First-principles data

| Formula | Space group | Case | Functional | Remark | Result |
|---|---|---|---|---|---|
| V_O near the a-HfO2/a-InGa3Zn2O8 interface | - | 5.5 Å into the amorphous HfO2 from interface 2, total charge +1, reaction: H in the O vacancy → the vacancy + H on a nearby anion | HSE06 | one path at one site in one model; not checked against measurements | Ea (forward) 2.21 eV; energy of the transition state relative to the final state 0.25 eV; reaction energy 1.96 eV |
| aqueous conversion of [Hf(NH3)(OH)2(H2O)5]²⁺ (dodecahedral, singlet) to [Hf(NH3)(OH)2(H2O)3]²⁺ (octahedral, singlet) | - | balanced by liquid water | ωB97M-V/SMD//B3LYP-D4 with no outer waters | not checked against measurements | standard Gibbs free energy change at 25 °C -8.8 kJ/mol |
| hydroxylated (111)-oriented slab of bixbyite Y2O3 with 3.1 bridged OH groups per nm² | - | Cl atom (in ClMoO2; bonded to Mo) of the adsorbed product of the step O-H* + MoO2Cl2 → O-MoO2Cl* + HCl, coverage 0.52 per nm² | HSE06 ΔSCF on r2SCAN+rVV10 geometries | its lab check passed, but had no case like this; the product may have lower forms; less sure, as electrons probably drifted into a level that the hole pulls down | Cl 2p3/2 XPS binding energy referred to the vacuum level of the surface before adsorption and calibrated to a single measured peak 204.73 eV |
| a-InGaZnO4 obtained at a quenching rate of 3 K ps⁻¹ | - | Ga atom (bonded to 4 O; 3.98 Å from the defect) at an O vacancy (charge 0; the missing O was bonded to 2 Ga and 1 Zn; nearest metals Ga at 1.4 Å, Zn at 1.4 Å, Ga at 2.1 Å, Zn at 3.5 Å and Zn at 3.6 Å) | r2SCAN | such values missed their lab check; a learned potential made the glass | ⁷¹Ga QCC (C_Q) -8.6 MHz; electric field gradient asymmetry parameter 0.63 |
| gaseous TaCl5(NHMe2) | - | name: pentachloro(dimethylamine)tantalum | PBE0-D3(BJ)//ωB97X-D3(BJ) | not checked against measurements | IE_v 10.13 eV; adiabatic IP (cation fragments into a weakly bound complex) 8.76 eV; vertical electron affinity 1.90 eV; AEA 2.18 eV; first VDE of the corresponding monoanion 2.45 eV |
| Pd5ZnP | P4/mmm | - | r2SCAN + Boltzmann transport | this method missed its lab check | electrical resistivity due to phonon scattering at 295 K, current along a 12.9 micro-ohm cm; phonon-limited electrical resistivity along c at 295 K 10.6 micro-ohm cm; ρph,avg at 295 K (average over directions) 12.0 micro-ohm cm |
| a free-standing (011) film of 8 cation layers cut from monoclinic (P21/c) HfO2 | - | with 3 HCl taken up on each face per 37 Å² cell | PBEsol on r2SCAN+rVV10 geometries | not checked against measurements; some molecules are loosely bound and turn easily; sensitive to the arrangement of H | magnitude of the vacuum-level step across the film 0.00 eV |
| the gas-phase dissociative ionization e⁻ + TiCpH3 → TiH3⁺ (rearranged) + Cp + 2 e⁻ | - | - | r2SCAN-D4//ωB97X-D3(BJ) | not checked against measurements | thermochemical reaction threshold ΔE(0 K) 11.18 eV |